Simulation summary

Calculations on tantalum-site tungsten (W_Ta) in NaBi2TaO6 [R3] (on 1 of 4 sublattice sites) with r²SCAN yield a cell spin magnetic moment of 1 μ_B. Calculations on a neutral tellurium vacancy defect (Vac_Te) in KAcSeTe [R3m] (supercell of 28 atoms) with r²SCAN yield a cell spin magnetic moment of 0.004 μ_B and a maximum spin magnetic moment on a single atom of 0.000 μ_B. With MS1, we obtain for aluminum-site cadmium (Cd_Al) in TaIrCoAl [R3m] (on 1 of 8 sublattice sites) (remark: doubtful) a cell spin magnetic moment of 0.191 μ_B and a maximum spin magnetic moment on a single atom of 1.656 μ_B. Calculations on a neutral indium vacancy defect (Vac_In) (site 4 of 7) in In7As3Sb4 [Cm] (supercell of 42 atoms) with CAM-B3LYP (remark: doubtful) yield a cell spin magnetic moment of 0.500 μ_B and a maximum spin magnetic moment on a single atom of 0.113 μ_B. With GGA-PBEsol, we obtain for tin-site lutetium (Lu_Sn) in ilmenite CdSnO3 [R-3] (on 1 of 8 sublattice sites) a cell spin magnetic moment of 1 μ_B and a maximum spin magnetic moment on a single atom of 0.085 μ_B. Calculations on a neutral palladium antisite on the manganese site (Pd_Mn) in MnPdO4 [C2/m] (supercell of 36 atoms) with r2SCAN+rVV10 (remark: not the ground state) yield a cell spin magnetic moment of 15 μ_B and a maximum spin magnetic moment on a single atom of 2.702 μ_B. With GGA-PBEsol, we obtain for gallium-site cadmium (Cd_Ga) in Sr3Ga3Si2SbO14 [P321] (11.1% Cd-doped) a cell spin magnetic moment of 1 μ_B and a maximum spin magnetic moment on a single atom of 0.189 μ_B. With GGA-PBEsol, we obtain for Rb substituting for K in Fr2KFeF6 [Fm-3m] (1 in 4) a cell spin magnetic moment of 20 μ_B and a maximum spin magnetic moment on a single atom of 4.143 μ_B. Calculations on a neutral lead antisite on the iron site (Pb_Fe) (site 2 of 2) in PbFe2P4O14 [P-1] (supercell of 42 atoms) with DFT-LDA (remark: not the ground state) yield a cell spin magnetic moment of 14 μ_B and a maximum spin magnetic moment on a single atom of 4.172 μ_B. With PBEsol+SOC, we obtain for lithium-site magnesium (Mg_Li) in LiO [C2/m] (on 1 of 24 sublattice sites) a cell spin magnetic moment of 0.999 μ_B, a maximum spin magnetic moment on a single atom of 0.404 μ_B and a maximum absolute local orbital moment of 0.002 μ_B. Calculations on nitrogen-site oxygen (O_N) in a sheet of AlB2N3 (16.7% O-doped) with WC yield a cell spin magnetic moment of 1 μ_B and a maximum spin magnetic moment on a single atom of 0.205 μ_B. Calculations on a neutral boron vacancy defect (Vac_B) (site 2 of 2) in LaFe3B4O12 [R32] (supercell of 40 atoms) with PBEsol+SOC (remark: not the ground state) yield a cell spin magnetic moment of 26.96 μ_B, a maximum spin magnetic moment on a single atom of 4.038 μ_B and a maximum absolute local orbital moment of 0.018 μ_B. Calculations on I substituting for Te (4-fold site) in K6InTe4Cl [P63mc] (1 in 8) with GGA-PBEsol (remark: doubtful: the moment doesn't fit the electron count, so bands are partly filled on this k-mesh) yield a cell spin magnetic moment of 0.833 μ_B and a maximum spin magnetic moment on a single atom of 0.196 μ_B. With DFT-LDA, we obtain for a neutral aluminum vacancy defect (Vac_Al) in ZnAl2Se4 [P-42m] (supercell of 56 atoms) a cell spin magnetic moment of 1 μ_B and a maximum spin magnetic moment on a single atom of 0.437 μ_B. With DFT-LDA, we obtain for scandium-site platinum (Pt_Sc) in wolframite-type ScTaO4 (25% Pt-doped) (remark: doubtful: the moment doesn't fit the electron count, so bands are partly filled on this k-mesh) a cell spin magnetic moment of 0.781 μ_B and a maximum spin magnetic moment on a single atom of 0.345 μ_B. Calculations on tantalum-site titanium (Ti_Ta) in Li2TaNbO6 [R3] (on 1 of 4 sublattice sites) with GGA-PBEsol yield a cell spin magnetic moment of 1 μ_B and a maximum spin magnetic moment on a single atom of 0.141 μ_B. With WC, we obtain for niobium-site hafnium (Hf_Nb) in Sr2CoNbO6 [Fm-3m] (on 1 of 4 sublattice sites) (remark: doubtful: the result may owe much to the strain of another method's geometry) a cell spin magnetic moment of 0.332 μ_B and a maximum spin magnetic moment on a single atom of 0.104 μ_B. With PBEsol+U, we obtain for gallium-site vanadium in 3R-CuGaO2 (25% V-doped) a cell spin magnetic moment of 2 μ_B and a maximum spin magnetic moment on a single atom of 1.866 μ_B. With r²SCAN, we obtain for Si substituting for Sb in FrMnSb [P4/nmm] (1 in 8) a cell spin magnetic moment of 1 μ_B and a maximum spin magnetic moment on a single atom of 4.398 μ_B. With MS0, we obtain for vanadium-site indium (In_V) in SrVSi2O7 [P2_1/m] (on 1 of 4 sublattice sites) a cell spin magnetic moment of 2 μ_B and a maximum spin magnetic moment on a single atom of 0.761 μ_B. With GGA-PBEsol, we obtain for Cl substituting for O in cubic antiperovskite Ca3GeO [Pm-3m] (1 in 8) (remark: doubtful) a cell spin magnetic moment of 0.117 μ_B and a maximum spin magnetic moment on a single atom of 0.002 μ_B. Calculations on a neutral fluorine vacancy defect (Vac_F) (site 4 of 6) in K2AsHF6 [P1] (supercell of 30 atoms) with r²SCAN yield a cell spin magnetic moment of 1 μ_B and a maximum spin magnetic moment on a single atom of 0.158 μ_B. With DFT-LDA, we obtain for a neutral arsenic antisite on the gallium site (As_Ga) (site 2 of 3) in In3Ga3P5As [Pm] (supercell of 24 atoms) a cell spin magnetic moment of 0.002 μ_B and a maximum spin magnetic moment on a single atom of 0.000 μ_B. Calculations on a neutral cadmium vacancy defect (Vac_Cd) (site 4 of 4) in MgCd2S3 [Cm] (supercell of 36 atoms) with r²SCAN yield a cell spin magnetic moment of 2 μ_B and a maximum spin magnetic moment on a single atom of 0.281 μ_B.